DFT results

Crystal, Space group, Functional, Calculated absorption onset relative to the band gap [eV], Photon energy hν at the 10 per micron onset of direct absorption [eV], Optical absorption coefficient for vertical transitions at a wavelength of 589 nm [per μm], Maximum theoretical PV efficiency for a 0.5-micrometer-thick absorber (direct absorption only) [%]
Rb3PaSe4, No. 65, r²SCAN+rVV10 shifted to the HSE06 gap, 0.36, 3.08, 0.00, 9.7